Simulation summary

crystal  symmetry  system  theory  result
HfMoTe4  -  sheet, -0.8% biaxial strain in its plane  GGA-PBEsol  E(ε) − E(0) 1.425 meV/atom; average in-plane stress (tensile positive) -0.682 N/m
GaInPSb  P3m1, no. 156  (0001) in-plane biaxial strain of +2.4%, no out-of-plane cell relaxation  PET-OMat-S (machine-learned potential)  E(ε) − E(0) 11.83 meV/atom; direction-averaged in-plane stress σip (positive for tension) 2.641 GPa
Sn2GeSi  R3m, no. 160  -3% uniaxial deformation along [0001]  PET-OMAD-S (machine-learned potential)  E(ε) − E(0) 5.610 meV/atom; σ (uniaxial, tension positive) -2.215 GPa
Ge2PBr  -  ultrathin sheet, strained +2% along both in-plane axes  DFT-LDA  E(ε) − E(0) 4.827 meV/atom; average in-plane stress (tensile positive) 1.816 N/m
ScBa2NbO6  P4/mmm  -0.8% biaxial strain in the (001) plane  r2SCAN meta-GGA  E(ε) − E(0) 2.288 meV/atom; direction-averaged in-plane stress σip (positive for tension) -2.938 GPa
Ruddlesden–Popper Zr2Ba3O7  -  applied [110]–[001] shear of +4.5%  PET-OMAD-S (machine-learned potential)  E(ε) − E(0) 5.454 meV/atom; shear stress σs 2.429 GPa
GaAlPAs  Pmc21, no. 26  applied [001]–[010] shear of +1.2%  PET-MAD-S 1.6 (machine-learned potential)  E(ε) − E(0) 0.291 meV/atom; shear stress σs 0.394 GPa
LiLa4CuO8  Cmmm  +2.4% uniaxial strain along [100]  PET-MAD-S 1.6 (machine-learned potential)  E(ε) − E(0) 3.739 meV/atom; σ (uniaxial, tension positive) 3.826 GPa